Relaxed structures from a DFT study of a Ge vacancy near the interface of SiO2 on relaxed Si0.25Ge0.75(001)

They can include metastable forms and reference structures, such as a clean host or a free molecule. Learned potentials proposed many of the starting structures, and made any amorphous part.

A periodic cell (Ge69H4O72Si66, charge -2, net moment 2 μB), relaxed in r2SCAN:
211
Lattice="11.2212 0 0 0 11.2212 0 0.0683 0.5976 30.4881" pbc="T T T"
O 10.663 5.441 0.147
O 11.158 0.331 0.34
O 3.608 11.22 0.348
Ge 6.729 1.177 0.52
O 5.344 9.314 0.456
Ge 1.679 7.458 0.583
Si 4.809 4.831 0.743
Si 6.693 6.398 0.754
Si 0.971 1.495 0.877
Si 10.096 10.414 0.879
Si 9.661 4.436 0.962
Si 5.878 8.396 1.721
Si 2.815 0.381 1.784
Ge 5.697 2.939 1.932
Ge 2.905 5.801 1.913
Ge 8.387 0.241 2.114
Ge 0.133 8.742 2.074
Ge 10.993 2.921 2.271
Ge 8.346 5.779 2.336
Ge 4.18 1.629 3.324
Ge 4.321 7.254 3.291
Ge 7.057 9.825 3.313
Ge 1.453 4.366 3.352
Ge 1.689 10.139 3.372
Ge 9.869 7.317 3.461
Ge 7.061 4.182 3.579
Ge 9.831 1.346 3.824
Ge 5.59 0.097 4.675
Si 2.95 8.634 4.749
Si 2.794 2.955 4.792
Ge 5.59 5.728 4.801
Ge 0.035 5.786 4.772
Si 8.491 8.679 4.861
Si 8.463 2.912 4.994
Ge 1.244 1.322 5.774
Si 9.912 10.229 5.935
Si 4.144 4.363 6.139
Ge 7.081 7.18 6.117
Ge 1.456 7.264 6.103
Ge 6.97 1.516 6.196
Si 9.87 4.37 6.2
Si 4.25 9.982 6.164
Ge 2.784 0.201 7.426
Ge 0.088 2.88 7.418
Ge 11.191 8.724 7.418
Ge 5.551 2.982 7.54
Ge 2.797 5.787 7.533
Ge 5.65 8.591 7.527
Ge 8.463 11.334 7.517
Ge 8.472 5.778 7.557
Ge 9.839 1.593 8.917
Ge 1.408 4.319 8.923
Ge 4.211 7.203 8.944
Ge 9.85 7.255 8.93
Ge 1.45 9.99 8.92
Ge 4.157 1.571 8.956
Ge 7.046 4.344 8.951
Ge 7.058 9.97 8.969
Si 8.472 2.973 10.337
Ge 11.205 5.741 10.324
Ge 5.602 5.759 10.345
Si 2.835 8.6 10.343
Ge 11.235 11.382 10.349
Si 2.827 3.001 10.356
Si 8.437 8.599 10.356
Ge 5.612 11.384 10.356
Ge 7.073 1.601 11.739
Si 9.813 4.345 11.732
Si 4.2 4.369 11.73
Ge 1.438 7.15 11.702
Ge 7.024 7.191 11.732
Si 4.221 9.969 11.72
Si 9.808 9.973 11.701
Ge 1.446 1.613 11.753
Ge 11.175 8.544 13.046
Ge 5.649 3.055 13.121
Ge 8.415 5.732 13.112
Ge 2.889 11.391 13.119
Ge 8.476 11.369 13.145
Ge 11.229 3.015 13.177
Ge 2.816 5.722 13.166
Ge 5.577 8.579 13.155
Ge 1.38 9.954 14.391
Ge 4.331 1.611 14.547
Ge 9.825 7.102 14.525
Ge 9.833 1.603 14.599
Ge 6.989 4.462 14.649
Ge 4.129 7.191 14.605
Ge 7.08 9.925 14.551
Ge 1.438 4.346 14.692
Si 8.501 8.536 15.921
Si 2.652 8.594 15.899
Ge 0.074 11.348 15.929
Si 2.873 2.876 16.021
Si 8.416 3.017 15.956
Ge 5.754 11.372 15.976
Ge 11.235 5.828 16.106
Ge 5.558 5.924 16.117
Ge 3.763 10.372 17.008
Si 2.032 0.861 17.103
Si 10.306 9.52 17.104
Si 0.826 7.837 17.249
Si 7.217 1.553 17.326
Si 4.263 4.296 17.357
Si 7.051 7.391 17.415
Ge 9.89 4.213 17.451
H 10.906 3.174 17.955
O 8.416 0.923 18.304
O 7.727 6.286 18.398
Si 5.546 2.668 18.518
O 3.31 5.072 18.504
O 6.483 8.547 18.468
H 3.957 10.019 18.482
O 9.894 9.954 18.654
O 1.855 0.811 18.773
O 1.019 7.697 18.908
O 4.37 1.601 18.965
Si 8.876 5.493 19.206
Si 9.006 11.092 19.381
O 0.896 5.201 19.646
Si 2.934 1.577 19.704
Si 2.392 4.618 19.756
O 9.943 6.591 19.776
O 2.296 3.036 19.873
O 6.199 3.176 19.92
Si 0.324 6.685 19.961
Si 6.654 9.16 19.956
O 7.705 10.381 20.048
O 9.954 0.615 20.495
O 8.151 4.818 20.506
O 5.212 9.691 20.511
Si 6.703 4.265 20.977
O 5.585 5.434 21.042
O 7.155 8.015 21.012
O 3.193 0.973 21.169
O 2.982 5.129 21.163
O 3.967 7.512 21.294
O 0.669 7.112 21.48
Si 4.224 5.973 21.712
Si 4.424 8.992 21.752
Si 10.556 11.464 21.963
O 3.132 9.828 22.225
O 10.065 9.945 22.191
O 0.95 11.457 22.186
O 6.84 3.504 22.386
Si 2.559 11.346 22.376
Si 6.944 7.993 22.621
O 5.543 8.781 22.934
O 9.919 1.232 23.069
Si 0.505 6.852 23.062
O 6.912 6.474 23.157
O 4.228 5.804 23.321
O 11.024 5.434 23.392
O 8.149 8.686 23.401
Si 9.681 9.122 23.515
O 10.743 7.946 23.705
O 3.089 0.667 23.806
O 1.93 6.951 23.805
Si 6.563 3.058 23.908
O 5.184 2.241 24.059
O 7.716 2.016 24.344
Si 9.325 1.935 24.4
O 9.885 3.427 24.461
Si 3.214 6.271 24.501
Si 10.154 4.983 24.685
Si 7.181 5.922 24.664
O 6.564 4.424 24.798
O 8.78 5.823 24.837
O 9.735 10.027 24.813
Si 4.083 1.381 24.878
O 2.812 4.981 25.367
O 3.935 7.368 25.437
O 3.199 2.421 25.73
O 6.532 6.997 25.697
O 9.745 1.164 25.758
O 4.777 11.563 25.921
O 10.998 5.207 26.033
Si 10.235 10.873 26.057
O 0.63 10.83 26.164
Si 3.239 3.861 26.449
Si 5.191 7.585 26.44
O 5.215 9.154 26.849
O 4.687 4.182 27.081
Si 4.531 10.591 27.22
O 9.608 10.22 27.395
O 2.923 10.47 27.391
Si 10.759 5.124 27.631
Si 1.437 11.048 27.565
O 2.219 3.841 27.671
O 5.019 6.702 27.779
O 1.336 1.393 27.904
O 9.249 5.61 27.972
O 10.963 3.587 28.146
Si 5.268 5.158 28.235
O 6.835 4.77 28.334
O 0.612 6.136 28.307
Si 1.185 2.896 28.462
O 5.108 11.172 28.625
O 0.659 10.197 28.698
Si 10.318 9.723 28.773
O 10.345 8.131 28.994
Si 8.095 5.441 29.099
Si 0.218 7.063 29.6
H 7.481 2.307 29.75
O 4.543 4.973 29.659
O 7.54 6.84 29.744
O 1.525 2.921 30.024
O 9.512 10.41 29.977
O 8.687 4.479 30.273
Si 5.144 11.37 30.277
H 2.749 9.037 30.461

A periodic cell (Ge69H4O72Si66, charge +2), relaxed in r2SCAN:
211
Lattice="11.2212 0 0 0 11.2212 0 0.0683 0.5976 30.4881" pbc="T T T"
O 3.716 0.246 0.099
O 10.943 0.901 0.118
O 10.713 5.678 0.275
Ge 1.9 7.631 0.413
Ge 6.891 1.155 0.629
O 5.245 9.431 0.566
Si 0.971 1.826 0.676
Si 4.805 4.812 0.72
Si 6.661 6.443 0.756
Si 10.34 10.732 0.753
Si 9.687 4.605 0.933
Si 2.72 0.41 1.416
Ge 1.141 9.728 1.625
Si 5.813 8.444 1.746
Ge 2.905 5.876 1.847
Ge 5.662 2.889 1.93
Ge 8.591 0.15 2.244
Ge 11.068 3.142 2.233
Ge 8.328 5.848 2.36
Ge 4.048 1.49 3.198
Ge 4.204 7.298 3.318
Ge 7.099 9.775 3.334
Ge 1.478 4.501 3.361
Ge 7.022 4.196 3.554
Ge 9.909 7.257 3.658
Ge 9.983 1.623 3.787
Ge 0.412 9.212 3.905
Ge 5.486 11.218 4.624
Si 2.736 2.919 4.692
Ge 5.473 5.704 4.79
Si 2.619 8.451 4.826
Si 8.308 8.469 4.934
Si 8.386 2.906 5.017
Ge 11.177 5.661 4.954
Ge 1.085 1.543 5.833
Si 9.96 9.759 5.955
Ge 6.943 1.376 6.121
Si 4.138 4.211 6.131
Si 4.036 9.904 6.062
Ge 6.897 7.068 6.216
Si 9.74 4.301 6.309
Ge 1.463 6.991 6.307
Ge 8.518 11.229 7.438
Ge 2.603 11.347 7.378
Ge 5.548 2.845 7.538
Ge 5.457 8.558 7.535
Ge 11.16 2.876 7.573
Ge 8.34 5.717 7.644
Ge 11.19 8.468 7.593
Ge 2.837 5.568 7.653
Ge 4.071 1.479 8.909
Ge 7.031 9.87 8.885
Ge 9.781 1.452 8.972
Ge 1.389 4.208 9.02
Ge 6.975 4.225 8.998
Ge 4.171 7.097 9.003
Ge 9.751 7.116 9.029
Ge 1.389 9.902 8.962
Ge 5.568 11.301 10.315
Si 2.786 2.873 10.415
Si 8.409 2.865 10.381
Ge 11.162 5.646 10.403
Ge 5.565 5.674 10.413
Si 2.787 8.513 10.388
Si 8.355 8.526 10.393
Ge 11.187 11.283 10.421
Ge 1.398 7.071 11.745
Si 4.217 9.87 11.715
Si 9.749 9.88 11.735
Ge 1.42 1.498 11.805
Ge 7.008 1.507 11.76
Si 9.776 4.231 11.765
Si 4.16 4.271 11.761
Ge 6.993 7.107 11.777
Ge 8.399 5.652 13.146
Ge 11.125 8.463 13.097
Ge 2.893 11.296 13.146
Ge 11.206 2.926 13.218
Ge 5.612 2.977 13.166
Ge 2.783 5.64 13.204
Ge 5.551 8.507 13.195
Ge 8.423 11.294 13.179
Ge 1.371 9.873 14.4
Ge 4.317 1.519 14.584
Ge 9.803 1.527 14.626
Ge 9.799 7.014 14.568
Ge 4.108 7.114 14.625
Ge 7.052 9.853 14.591
Ge 1.412 4.268 14.723
Ge 6.969 4.399 14.673
Si 2.643 8.53 15.909
Si 8.489 8.476 15.946
Ge 0.07 11.281 15.933
Si 2.865 2.805 16.034
Si 8.409 2.972 15.973
Ge 5.743 11.307 16.032
Ge 11.22 5.753 16.14
Ge 5.552 5.874 16.139
Ge 3.745 10.3 17.041
Si 2.026 0.805 17.131
Si 10.298 9.469 17.123
Si 0.819 7.782 17.249
Si 7.224 1.518 17.356
Si 4.252 4.246 17.357
Ge 9.891 4.146 17.485
Si 7.041 7.36 17.454
H 10.908 3.092 17.944
O 8.476 0.912 18.261
O 3.279 5.065 18.434
O 7.726 6.217 18.37
Si 5.537 2.628 18.549
O 6.506 8.526 18.486
H 3.935 9.923 18.506
O 9.919 9.944 18.653
O 1.85 0.779 18.784
O 4.364 1.547 18.947
O 1.036 7.663 18.884
Si 8.883 5.465 19.212
Si 9.046 11.102 19.385
O 0.892 5.178 19.623
Si 2.934 1.562 19.714
Si 2.396 4.616 19.725
O 9.95 6.582 19.723
O 2.316 3.033 19.81
O 6.175 3.178 19.926
Si 0.329 6.664 19.951
Si 6.677 9.191 19.968
O 7.717 10.421 20.005
O 9.989 0.638 20.48
O 8.171 4.78 20.495
O 5.236 9.743 20.491
Si 6.7 4.285 20.969
O 5.625 5.493 20.967
O 7.205 8.08 21.036
O 3.028 5.149 21.097
O 3.192 1.002 21.185
O 3.983 7.562 21.174
O 0.681 7.113 21.448
Si 4.255 6.036 21.623
Si 4.425 9.024 21.711
Si 10.563 11.52 21.978
O 3.123 9.84 22.187
O 10.023 10.022 22.221
O 0.955 11.479 22.204
O 6.817 3.554 22.385
Si 2.562 11.355 22.386
Si 6.957 8.06 22.645
O 5.522 8.8 22.909
Si 0.502 6.875 23.034
O 9.941 1.33 23.054
O 6.948 6.531 23.15
O 4.271 5.925 23.23
O 11.023 5.456 23.363
O 8.122 8.788 23.465
Si 9.678 9.168 23.535
O 10.708 7.955 23.637
O 3.12 0.654 23.813
O 1.927 6.98 23.776
Si 6.564 3.112 23.91
O 5.202 2.265 24.056
O 7.757 2.124 24.349
Si 9.362 2.016 24.402
Si 3.246 6.318 24.419
O 9.979 3.478 24.568
Si 10.175 5.054 24.683
Si 7.179 5.963 24.653
O 6.523 4.483 24.791
O 8.772 5.835 24.844
Si 4.119 1.384 24.864
O 9.867 10.011 24.866
O 2.931 4.956 25.21
O 3.925 7.388 25.418
O 9.759 1.201 25.74
O 6.532 7.031 25.7
O 3.229 2.397 25.753
O 4.846 11.578 25.903
O 11.02 5.425 26.014
Si 10.304 10.948 26.061
O 0.702 10.971 26.224
Si 3.284 3.888 26.351
Si 5.178 7.607 26.416
O 5.191 9.164 26.863
O 4.7 4.175 27.084
Si 4.605 10.639 27.208
O 9.672 10.344 27.431
O 2.178 4.008 27.497
O 3.006 10.653 27.503
Si 10.757 5.294 27.592
Si 1.508 11.213 27.609
O 5 6.722 27.767
O 1.374 1.548 28.006
O 9.252 5.798 27.968
O 10.934 3.742 28.076
Si 5.266 5.185 28.203
Si 1.183 3.105 28.357
O 6.844 4.836 28.364
O 0.607 6.248 28.373
O 5.312 11.169 28.599
Si 10.392 9.868 28.786
O 0.732 10.35 28.759
Si 8.097 5.565 29.064
O 10.378 8.282 29.052
Si 0.241 7.214 29.624
O 4.55 4.995 29.65
O 7.515 6.935 29.772
O 1.559 3.327 29.92
H 7.735 2.37 29.958
O 9.634 10.546 30.045
H 3.152 8.731 30.069
Si 5.25 11.431 30.211
O 8.754 4.636 30.251

A periodic cell (Ge69H4O72Si66), relaxed in r2SCAN:
211
Lattice="11.2212 0 0 0 11.2212 0 0.0683 0.5976 30.4881" pbc="T T T"
O 3.607 0.076 0.212
O 10.702 5.691 0.313
O 11.039 0.38 0.484
Ge 6.657 1.269 0.535
O 5.316 9.39 0.497
Ge 1.974 7.639 0.619
Si 4.826 4.834 0.665
Si 6.676 6.437 0.673
Si 0.955 1.506 0.83
Si 9.685 4.571 0.928
Si 9.964 10.58 1.173
Si 2.785 0.287 1.649
Si 5.905 8.412 1.68
Ge 2.978 5.794 1.84
Ge 5.589 2.959 1.922
Ge 8.22 0.387 2.217
Ge 11.075 3.065 2.154
Ge 8.263 5.778 2.298
Ge 1.892 9.384 2.537
Ge 10.771 9.503 3.216
Ge 4.088 1.55 3.26
Ge 1.476 4.454 3.297
Ge 4.465 7.103 3.262
Ge 7.004 9.812 3.339
Ge 7.063 4.111 3.526
Ge 9.727 7.261 3.537
Ge 9.937 1.619 3.752
Si 2.966 8.478 4.531
Ge 5.513 11.297 4.638
Si 2.714 2.93 4.693
Ge 5.582 5.577 4.803
Ge 11.207 5.763 4.759
Si 8.22 8.447 4.906
Si 8.448 2.931 5.018
Ge 1.076 1.496 5.766
Si 9.823 9.855 5.808
Ge 1.48 7.204 6.011
Si 4.093 9.948 6.009
Ge 6.946 1.466 6.127
Si 4.101 4.25 6.112
Si 9.791 4.418 6.218
Ge 6.851 7.073 6.222
Ge 2.617 11.348 7.312
Ge 11.209 8.591 7.382
Ge 8.508 11.292 7.367
Ge 5.524 2.902 7.51
Ge 11.203 2.935 7.453
Ge 2.785 5.735 7.475
Ge 5.451 8.593 7.502
Ge 8.371 5.767 7.589
Ge 7.032 9.926 8.835
Ge 4.063 1.502 8.857
Ge 9.789 1.536 8.883
Ge 1.389 4.318 8.902
Ge 6.979 4.286 8.947
Ge 4.125 7.159 8.946
Ge 9.793 7.213 8.915
Ge 1.363 9.949 8.887
Si 8.413 2.914 10.308
Si 2.788 2.951 10.305
Ge 5.55 5.725 10.328
Ge 11.165 5.714 10.303
Si 2.76 8.562 10.324
Si 8.38 8.58 10.304
Ge 5.573 11.335 10.257
Ge 11.18 11.348 10.332
Ge 1.411 1.577 11.722
Ge 7.002 1.558 11.698
Si 4.15 4.326 11.697
Si 9.767 4.3 11.693
Ge 1.375 7.126 11.695
Ge 6.986 7.161 11.7
Si 4.194 9.927 11.661
Si 9.742 9.944 11.67
Ge 11.111 8.519 13.027
Ge 5.605 3.022 13.095
Ge 11.194 2.987 13.143
Ge 2.773 5.689 13.133
Ge 8.382 5.7 13.082
Ge 5.543 8.552 13.126
Ge 8.415 11.339 13.112
Ge 2.875 11.359 13.079
Ge 1.353 9.922 14.348
Ge 4.309 1.575 14.532
Ge 9.782 7.073 14.512
Ge 7.04 9.9 14.537
Ge 9.792 1.571 14.559
Ge 6.957 4.427 14.624
Ge 4.096 7.155 14.571
Ge 1.403 4.317 14.664
Si 8.398 2.985 15.934
Si 8.472 8.52 15.907
Si 2.621 8.566 15.863
Ge 0.051 11.323 15.881
Si 2.846 2.851 15.987
Ge 5.741 11.353 15.983
Ge 11.208 5.804 16.079
Ge 5.531 5.901 16.089
Ge 3.737 10.34 16.979
Si 2.007 0.837 17.068
Si 10.285 9.512 17.09
Si 0.8 7.812 17.232
Si 4.24 4.269 17.328
Si 7.226 1.537 17.354
Ge 9.887 4.176 17.417
Si 7.032 7.368 17.401
H 10.915 3.135 17.889
O 8.43 0.941 18.346
O 7.723 6.23 18.327
Si 5.52 2.648 18.511
O 3.289 5.048 18.465
O 6.491 8.505 18.474
H 3.924 9.971 18.451
O 9.915 9.981 18.634
O 1.827 0.789 18.73
O 4.341 1.564 18.896
O 0.996 7.665 18.882
Si 8.865 5.453 19.163
Si 9.024 11.088 19.413
O 0.891 5.176 19.63
Si 2.916 1.547 19.666
Si 2.387 4.591 19.734
O 9.927 6.556 19.725
O 2.285 3.009 19.829
O 6.106 3.172 19.93
Si 0.305 6.652 19.946
Si 6.67 9.13 19.962
O 7.72 10.351 20.032
O 8.132 4.764 20.44
O 5.228 9.667 20.503
O 9.956 0.552 20.572
Si 6.684 4.257 20.961
O 5.602 5.46 21.035
O 7.191 8.004 21.024
O 3.196 0.94 21.121
O 3.003 5.091 21.132
O 3.933 7.502 21.233
O 0.623 7.08 21.467
Si 4.219 5.975 21.68
Si 4.42 8.962 21.729
Si 10.58 11.584 22.072
O 3.145 9.813 22.215
O 0.975 11.434 22.185
O 6.857 3.507 22.367
Si 2.584 11.334 22.355
Si 6.956 7.972 22.632
O 9.951 10.223 22.624
O 5.523 8.709 22.916
O 10.118 1.569 23.048
Si 0.468 6.869 23.061
O 6.984 6.447 23.156
O 4.224 5.842 23.291
O 10.988 5.455 23.44
O 8.1 8.708 23.46
O 10.722 7.995 23.665
Si 9.611 9.14 23.747
O 3.14 0.68 23.767
O 1.906 6.959 23.784
Si 6.631 3.069 23.897
O 5.288 2.195 24.057
O 7.854 2.113 24.33
Si 9.458 2.029 24.457
Si 3.205 6.298 24.471
Si 7.208 5.923 24.677
Si 4.136 1.38 24.842
O 10.033 3.475 24.834
O 6.582 4.429 24.79
Si 10.216 5.066 24.814
O 8.796 5.832 24.94
O 9.596 9.69 25.25
O 2.847 4.997 25.347
O 3.915 7.394 25.42
O 9.794 1.029 25.68
O 3.26 2.439 25.683
O 6.517 7.004 25.681
O 4.79 11.552 25.902
O 11.122 5.491 26.088
Si 10.189 10.793 26.238
O 0.588 10.653 26.305
Si 3.308 3.873 26.404
Si 5.178 7.593 26.415
O 5.198 9.152 26.857
O 4.77 4.177 27.024
Si 4.547 10.603 27.203
O 2.945 10.542 27.457
Si 1.446 11.089 27.615
O 1.278 1.467 27.735
O 2.317 3.86 27.66
Si 10.887 5.307 27.676
O 9.629 10.497 27.742
O 5.018 6.703 27.76
O 9.368 5.8 27.984
O 11.033 3.736 28.105
Si 5.34 5.164 28.167
O 6.931 4.852 28.26
Si 1.209 2.943 28.37
O 0.742 6.21 28.506
O 5.192 11.182 28.593
O 0.748 10.41 28.919
Si 8.169 5.551 29.029
O 10.523 8.255 28.983
Si 10.431 9.862 29.009
O 4.64 4.912 29.602
O 7.574 6.917 29.708
Si 0.321 7.223 29.726
H 7.548 2.412 29.86
O 1.51 2.837 29.945
O 8.796 4.593 30.199
H 3.161 8.758 30.194
Si 5.158 11.406 30.22
O 9.687 10.194 30.404

A periodic cell (Ge69H4O72Si66, charge -1, net moment 1 μB), relaxed in r2SCAN:
211
Lattice="11.2212 0 0 0 11.2212 0 0.0683 0.5976 30.4881" pbc="T T T"
O 3.537 0.052 0.209
O 10.63 5.742 0.301
O 11.007 0.38 0.467
Ge 6.575 1.287 0.476
O 5.288 9.404 0.504
Si 4.798 4.849 0.68
Si 6.65 6.446 0.686
Ge 1.939 7.639 0.663
Si 0.918 1.51 0.829
Si 9.661 4.587 0.937
Si 9.923 10.589 1.164
Si 2.745 0.29 1.665
Si 5.874 8.419 1.688
Ge 5.563 2.967 1.925
Ge 2.943 5.779 1.871
Ge 8.134 0.411 2.125
Ge 11.03 3.068 2.143
Ge 8.237 5.787 2.312
Ge 1.852 9.403 2.574
Ge 10.73 9.572 3.243
Ge 4.072 1.548 3.27
Ge 1.454 4.406 3.326
Ge 4.436 7.111 3.272
Ge 6.999 9.821 3.321
Ge 7.033 4.122 3.543
Ge 9.733 7.28 3.518
Ge 9.851 1.526 3.64
Si 2.954 8.493 4.551
Ge 5.512 11.289 4.639
Si 2.694 2.887 4.743
Ge 5.563 5.583 4.806
Ge 11.2 5.762 4.752
Si 8.237 8.466 4.9
Si 8.457 2.903 4.956
Ge 1.095 1.359 5.784
Si 9.853 9.869 5.817
Ge 1.48 7.189 6.018
Si 4.113 9.944 6.039
Ge 6.961 1.465 6.112
Si 4.097 4.239 6.111
Si 9.816 4.365 6.19
Ge 6.877 7.065 6.207
Ge 2.681 0.156 7.352
Ge 0.031 2.895 7.425
Ge 11.227 8.592 7.387
Ge 8.524 11.298 7.364
Ge 5.543 2.899 7.505
Ge 2.789 5.719 7.482
Ge 5.484 8.573 7.5
Ge 8.405 5.739 7.56
Ge 7.058 9.92 8.834
Ge 4.117 1.493 8.889
Ge 9.814 1.541 8.877
Ge 1.392 4.292 8.901
Ge 7.002 4.282 8.937
Ge 4.14 7.15 8.943
Ge 9.817 7.196 8.902
Ge 1.403 9.948 8.887
Si 2.813 2.946 10.308
Si 8.436 2.912 10.305
Ge 5.569 5.717 10.321
Ge 11.186 5.704 10.3
Si 2.78 8.555 10.326
Si 8.405 8.567 10.295
Ge 5.615 11.33 10.272
Ge 11.201 11.339 10.322
Ge 1.432 1.569 11.717
Ge 7.038 1.55 11.705
Si 4.173 4.32 11.698
Si 9.788 4.296 11.693
Ge 1.396 7.116 11.693
Ge 7.006 7.154 11.694
Si 4.219 9.92 11.662
Si 9.768 9.933 11.664
Ge 11.134 8.511 13.024
Ge 5.628 3.014 13.093
Ge 11.215 2.978 13.14
Ge 2.793 5.682 13.133
Ge 8.401 5.695 13.081
Ge 5.564 8.544 13.125
Ge 8.445 11.329 13.113
Ge 2.894 11.351 13.076
Ge 1.372 9.915 14.348
Ge 4.327 1.569 14.529
Ge 9.801 7.069 14.511
Ge 7.062 9.893 14.536
Ge 9.816 1.563 14.56
Ge 6.976 4.419 14.623
Ge 4.113 7.151 14.57
Ge 1.421 4.311 14.661
Si 8.415 2.975 15.934
Si 8.49 8.514 15.91
Si 2.639 8.56 15.866
Ge 0.071 11.316 15.884
Si 2.862 2.843 15.987
Ge 5.759 11.346 15.98
Ge 11.227 5.799 16.079
Ge 5.546 5.895 16.087
Ge 3.755 10.335 16.981
Si 2.025 0.83 17.07
Si 10.303 9.507 17.092
Si 0.817 7.807 17.233
Si 4.251 4.265 17.324
Si 7.237 1.531 17.352
Ge 9.9 4.173 17.415
Si 7.043 7.362 17.397
H 10.923 3.136 17.907
O 7.727 6.228 18.336
O 8.435 0.936 18.359
Si 5.533 2.647 18.505
O 3.298 5.042 18.466
O 6.499 8.501 18.473
H 3.938 9.971 18.454
O 9.931 9.978 18.639
O 1.843 0.783 18.735
O 4.357 1.565 18.91
O 1.011 7.662 18.889
Si 8.876 5.45 19.16
Si 9.035 11.08 19.415
O 0.898 5.173 19.639
Si 2.928 1.546 19.668
Si 2.395 4.588 19.733
O 9.935 6.556 19.723
O 2.292 3.005 19.834
O 6.122 3.178 19.923
Si 0.312 6.651 19.946
Si 6.68 9.122 19.959
O 7.736 10.337 20.041
O 8.144 4.769 20.447
O 5.24 9.665 20.505
O 9.963 0.545 20.579
Si 6.692 4.263 20.955
O 5.608 5.463 21.033
O 7.192 7.991 21.022
O 3.202 0.943 21.127
O 3.009 5.088 21.132
O 3.937 7.502 21.232
O 0.618 7.08 21.471
Si 4.224 5.974 21.678
Si 4.428 8.96 21.728
Si 10.586 11.593 22.08
O 3.156 9.814 22.216
O 0.98 11.426 22.189
O 6.857 3.513 22.363
Si 2.59 11.334 22.358
Si 6.959 7.962 22.629
O 9.943 10.25 22.658
O 5.529 8.704 22.916
O 10.137 1.595 23.041
Si 0.466 6.877 23.066
O 6.984 6.44 23.158
O 4.226 5.841 23.29
O 10.982 5.469 23.456
O 8.108 8.696 23.45
O 10.733 8.015 23.67
O 3.141 0.68 23.771
O 1.909 6.962 23.779
Si 9.607 9.146 23.761
Si 6.633 3.07 23.891
O 5.293 2.191 24.046
O 7.86 2.116 24.314
Si 9.464 2.037 24.451
Si 3.205 6.298 24.468
Si 7.203 5.921 24.683
Si 4.141 1.384 24.842
O 10.032 3.483 24.842
O 6.582 4.425 24.791
Si 10.214 5.075 24.831
O 8.791 5.836 24.948
O 2.839 5 25.342
O 9.564 9.681 25.268
O 3.912 7.397 25.413
O 9.788 1.025 25.664
O 3.268 2.449 25.675
O 6.509 7.003 25.679
O 4.798 11.56 25.899
O 11.113 5.5 26.105
Si 10.172 10.793 26.241
O 0.569 10.643 26.287
Si 3.301 3.88 26.407
Si 5.171 7.596 26.414
O 5.197 9.158 26.839
O 4.758 4.193 27.028
Si 4.534 10.602 27.194
O 2.928 10.534 27.404
Si 1.436 11.092 27.59
O 1.272 1.472 27.687
O 2.3 3.86 27.652
Si 10.871 5.304 27.696
O 5.003 6.714 27.759
O 9.624 10.521 27.75
O 9.352 5.798 27.992
O 11.017 3.725 28.096
Si 5.325 5.176 28.18
O 6.916 4.866 28.259
Si 1.194 2.934 28.36
O 0.732 6.189 28.534
O 5.146 11.172 28.592
O 10.55 8.265 28.923
O 0.752 10.432 28.905
Si 8.151 5.559 29.044
Si 10.441 9.868 29.005
O 4.618 4.928 29.607
O 7.551 6.925 29.714
Si 0.306 7.235 29.732
H 7.436 2.428 29.78
O 1.499 2.806 29.927
O 8.77 4.596 30.208
H 3.134 8.748 30.238
Si 5.099 11.411 30.223
O 9.706 10.157 30.408
